Computed values

Compound & Space group & Case & Theory & Result & lab value \\
\hline
BaSrSc4S4Se4 & C222 & at 4 GPa & r²SCAN & min. optical phonon freq. at Γ (imag. as negative) -64.62 cm⁻¹ & - \\
Cu3AsTe2Se2 & C2 & +3% uniaxial strain along [001], other dimensions held & PBEsol & min. optical phonon freq. at Γ (imag. as negative) 58.89 cm⁻¹ & - \\
vanadium molybdenum fluoride VMoF6 & R-3 & - & MACE-MPA-0 (machine-learned potential) & min. optical phonon freq. at Γ (imag. as negative) 112.0 cm⁻¹ & - \\
Zn2TeSe & Cm & +2.4% biaxial strain in the (001) plane, other dimensions held & PBEsol & min. optical phonon freq. at Γ (imag. as negative) 40.59 cm⁻¹ & - \\
intermetallic LaPtGa & P6_3/mmc & - & PBEsol & min. optical phonon freq. at Γ (imag. as negative) 65.33 cm⁻¹ & - \\
tetragonal yttrium dicarbide & I4/mmm & - & r²SCAN & min. optical phonon freq. at Γ (imag. as negative) 328.2 cm⁻¹ & - \\
ReIr5 & Cmmm & -1.5% biaxial strain in the (001) plane & HSE06 & min. optical phonon freq. at Γ (imag. as negative) 102.1 cm⁻¹ & - \\
scandium tungsten oxide ScWO4 & Cmmm & - & r²SCAN & min. optical phonon freq. at Γ (imag. as negative) 115.9 cm⁻¹ & - \\
intermetallic NbIrZn & P-62m & - & PBEsol & min. optical phonon freq. at Γ (imag. as negative) 45.21 cm⁻¹ & - \\
calcium zinc telluride CaZn4Te5 & I-4m2 & - & r²SCAN & min. optical phonon freq. at Γ (imag. as negative) 21.09 cm⁻¹; average high-frequency dielectric constant 6.951; direction-averaged n(0) 2.637 & - \\
SrS3 & Aea2 & - & PET-OMat-S+D3(BJ) (machine-learned potential) & min. optical phonon freq. at Γ (imag. as negative) 30.34 cm⁻¹ & - \\
intermetallic TiCu2Al & Fm-3m & -1.6% biaxial strain in the (001) plane & HISS & min. optical phonon freq. at Γ (imag. as negative) 152.7 cm⁻¹ & - \\
C15 NbCo2 & - & +3% biaxial strain in the (001) plane & PBEsol & min. optical phonon freq. at Γ (imag. as negative) -81.13 cm⁻¹ & - \\
intermetallic WCu4Al3 & I4/mmm & - & SevenNet-l3i5 (machine-learned potential) & min. optical phonon freq. at Γ (imag. as negative) 109.6 cm⁻¹ & - \\
AgAlS2 & P-4m2 & at 1 GPa & r2SCAN+D3(BJ)-ATM & min. optical phonon freq. at Γ (imag. as negative) 63.24 cm⁻¹; average high-frequency dielectric constant 5.311; direction-averaged n(0) 2.304; optical anisotropy Δn (ne − no) 0.141 & AgAlS2 (chalcopyrite, I-42d) at ambient pressure: refractive index = 2.3 \\
Sc2O2Se & P-3m1 & -3% uniaxial strain along [0001], other dimensions held & r²SCAN & min. optical phonon freq. at Γ (imag. as negative) 168.9 cm⁻¹ & - \\